Simulation summary

r2SCAN gives interstitial H near the strained-Si₀.₅Ge₀.₅/Si(001) interface (pseudomorphic) (4.1 Å into Si from interface 1, 2 Si bonds at q = +1, 1 Si bonds at q = -1) (remark: one site in one model; a metastable level in HSE06; the same calculation in HSE06 missed its lab check) a (+1/0) charge transition level above the VBM of Si₀.₅Ge₀.₅ of 0.13 eV and a (0/-1) charge transition level above the VBM of Si₀.₅Ge₀.₅ of 0.02 eV. HISS gives a Si dangling bond (backed by two Si and one Ge, a centre of the Pb family) with B in place of the Si near the interface of SiO₂ on Si₀.₅Ge₀.₅(001) coherently strained to Si (0.9 Å from interface 1 on the Si₀.₅Ge₀.₅ side) (remark: one site in one model; the same calculation in HSE06 missed its lab check) a (0/-1) charge transition level above the VBM of Si₀.₅Ge₀.₅ of 0.85 eV.